Calculated properties

Calculations on Rb$_{2}$CePaTe$_{4}$ in P2/m with r2SCAN+rVV10 yield an electrons per atom (filled shells, Rb 4p) of 6.0, a band centre from the Fermi level (filled shells, Rb 4p) of -12.66 eV, an electrons per atom (filled shells, Ce 5d) of 1.8, an electrons per atom (filled shells, Ce 4f) of 1.3, a band centre from the Fermi level (filled shells, Ce 4f) of -0.86 eV and an electrons per atom (filled shells, Pa 6d) of 2.3. Calculations on Ca$_{2}$NiIr$_{3}$As$_{4}$ in P$\bar{4}$m2 with DFT-r2SCAN yield a computed band gap of 0.0 eV. With DFT-r2SCAN, we obtain for BaCdScF$_{7}$ in Cmcm a hole mass (along a) of 4.3 m_e and a hole mass (along c) of 12 m_e. Calculations on NiMn2SnO6 in P1 with r2SCAN+U yield a computed least direct gap of 0.43 eV and a computed band gap with spin-orbit coupling of 0.44 eV. Calculations on Ti$_{6}$RuAl in C2/m with DFT-r2SCAN yield a unscreened plasma energy of free electrons of 2.50 eV, a least unscreened plasma energy over polarisations of 2.23 eV, a lowest plasmon of 16.41 eV, a sunlight absorbed by an opaque piece of 41 %, a daylight through a 10 nm film of 18 % and a width of hyperbolic range of 0.00 eV. With DFT-HSE06, we obtain for CsCePdCl$_{6}$ in C2 a computed band gap of 2.8 eV. Calculations on Rb$_{2}$U(PO$_{4}$)$_{2}$ in P$\bar{3}$ with r2SCAN+U yield a magnetisation of 0.097 T. Calculations on TiNi$_{4}$Pt in F$\bar{4}$3m with DFT-r2SCAN yield a nearest neighbours (Ni–Ni) of 2.32 Å, a nearest neighbours (Ni–Pt) of 2.73 Å and a nearest neighbours (Ti–Ni) of 2.74 Å. With DFT-r2SCAN, we obtain for ordered PdSn$_{0.5}$Ge$_{0.5}$ in P2$_{1}$/c a states at the Fermi level per eV per atom of its element (Pd 4d) of 0.19, a states at the Fermi level per eV per atom of its element (Sn 5s) of 0.092, a states at the Fermi level per eV per atom of its element (Sn 5p) of 0.27, a states at the Fermi level per eV per atom of its element (Ge 4s) of 0.089 and a states at the Fermi level per eV per atom of its element (Ge 4p) of 0.30. Calculations on V2Ru3Ir in P2/m with DFT-r2SCAN yield a states at the Fermi level per eV per atom of its element (V 3d) of 0.99, a states at the Fermi level per eV per atom of its element (Ru 4d) of 0.57 and a states at the Fermi level per eV per atom of its element (Ir 5d) of 0.55. With DFT-r2SCAN, we obtain for AuZn$_{6}$Ga in P$\bar{1}$ a unscreened plasma energy of free electrons of 7.68 eV, a least unscreened plasma energy over polarisations of 7.41 eV, a lowest plasmon of 12.18 eV, a plasmonic quality −ε1/ε2 at 633 nm of 0.43, a sunlight absorbed by an opaque piece of 24 % and a daylight through a 10 nm film of 13 %. With DFT-r2SCAN, we obtain for RbCaPO4 in P21/m a volume of 16 Å³/atom. Calculations on Ca$_{8}$In$_{2}$Ge in C2/m with DFT-r2SCAN yield a resistivity times mean free path along worst axis of 58.6 ×10⁻¹⁶ Ω m² and a spin polarisation of current of 65 %. Calculations on NaTlMg$_{2}$F$_{6}$ in P4/mmm with DFT-r2SCAN yield a mean Bader basin volume (Na) of 9.6 Å³, a mean Bader basin volume (Tl) of 23.1 Å³, a mean Bader basin volume (Mg) of 4.4 Å³ and a mean Bader basin volume (F) of 14.2 Å³. Calculations on Hf4Ni3Ir in Pmm2 with DFT-r2SCAN yield an interband ε2 (3 eV) of 13 and an interband ε2 (5 eV) of 9.8. Calculations on MnSnO4 in I-4m2 with r2SCAN+U yield a permittivity at 633 nm (ε1) of 3.1 and a permittivity at 633 nm (ε2) of 2.9.